1. ZnMgBr4 (P21/c): r2SCAN V/N 29 Å³/atom
2. hexagonal NdO3H3: HSE06 (remark: 4f levels left out) computed E_gap 5.5 eV
3. AlSc6B10S2 (P-6m2), (0001) slab: r2SCAN surface formation energy 1.6 J/m²
4. ZnCdHg2Te4 (P-42m): r2SCAN+rVV10 G 15 GPa, Young's modulus 42 GPa
5. SnZnAg2S4 (I-4): HSE06 computed min. direct gap 1.64 eV
6. TiZrMnK6O4F8 (C2/m): r2SCAN+rVV10 G 31 GPa, Young's modulus 82 GPa
7. TiZr2N (Immm): r2SCAN magnetization M 0.0 μ_B/atom
8. PtAuInBi (P3m1): r2SCAN bulk modulus B 100 GPa